Cu2PtGa intermetallic (space group Pmmn) by r2SCAN meta-GGA -> magnitude of e²qQ/h at the Ga site 12.5 MHz, highest nuclear quadrupole resonance frequency of gallium 6.26 MHz
C9H4Cl3IO (space group P-1) by r2SCAN+rVV10 -> magnitude of e²qQ/h at the I site 2200 MHz, highest nuclear quadrupole resonance frequency of iodine 660 MHz
triplite LiCu(SO4)F by r2SCAN+U -> magnitude of e²qQ/h at the Cu site 106 MHz, highest nuclear quadrupole resonance frequency of copper 53.4 MHz, electric field gradient Vzz at S -1.72 ×10²¹ V/m², ηQ(S) 0.57, magnitude of e²qQ/h at the S site 2.89 MHz, highest nuclear quadrupole resonance frequency of sulfur 1.52 MHz
TaCo2B2 (space group I4/mmm) by r2SCAN meta-GGA -> magnitude of e²qQ/h at the Co site 25.3 MHz, highest nuclear quadrupole resonance frequency of cobalt 5.43 MHz, electric field gradient Vzz at B -0.05 ×10²¹ V/m², ηQ(B) 0.00, magnitude of e²qQ/h at the B site 0.044 MHz, highest nuclear quadrupole resonance frequency of boron 0.022 MHz
magnesium indium gallium sulfide (MgInGaS4) (space group I-4) by r2SCAN meta-GGA -> magnitude of e²qQ/h at the In site 29.8 MHz, highest nuclear quadrupole resonance frequency of indium 4.96 MHz, electric field gradient Vzz at Ga -0.184 ×10²¹ V/m², ηQ(Ga) 0.00, magnitude of e²qQ/h at the Ga site 0.760 MHz, highest nuclear quadrupole resonance frequency of gallium 0.380 MHz
cobalt manganese chromium oxide (CoMnCrO4) (space group Imma) by r2SCAN+U -> magnitude of e²qQ/h at the Mn site 2.66 MHz, highest nuclear quadrupole resonance frequency of manganese 0.773 MHz, electric field gradient Vzz at Cr -2.07 ×10²¹ V/m², ηQ(Cr) 0.75, magnitude of e²qQ/h at the Cr site 7.49 MHz, highest nuclear quadrupole resonance frequency of chromium 4.08 MHz
cesium manganese sulfide (Cs2MnS2) (space group Ibam) by r2SCAN+rVV10 -> magnitude of e²qQ/h at the Mn site 17.6 MHz, highest nuclear quadrupole resonance frequency of manganese 5.27 MHz, electric field gradient Vzz at S -2.38 ×10²¹ V/m², ηQ(S) 0.02, magnitude of e²qQ/h at the S site 4.00 MHz, highest nuclear quadrupole resonance frequency of sulfur 2.00 MHz
Nb2VIr (space group P42/mmc) by r2SCAN meta-GGA -> magnitude of e²qQ/h at the V site 1.42 MHz, highest nuclear quadrupole resonance frequency of vanadium 0.304 MHz
cesium mercury scandium selenide (CsHgScSe3) (space group Cmcm) by r2SCAN+rVV10 -> magnitude of e²qQ/h at the Sc site 13.4 MHz, highest nuclear quadrupole resonance frequency of scandium 2.88 MHz
BaSn4Sb2 (space group R-3m) by r2SCAN+rVV10 -> magnitude of e²qQ/h at the Sb site 8.09 MHz, highest nuclear quadrupole resonance frequency of antimony 2.43 MHz
Tl3Sc(AsO4)2 (space group P-3m1) by r2SCAN meta-GGA -> magnitude of e²qQ/h at the As site 41.0 MHz, highest nuclear quadrupole resonance frequency of arsenic 20.5 MHz
CaHgGa2Cl8 (space group R-3) by r2SCAN+rVV10 -> magnitude of e²qQ/h at the Ga site 26.4 MHz, highest nuclear quadrupole resonance frequency of gallium 13.2 MHz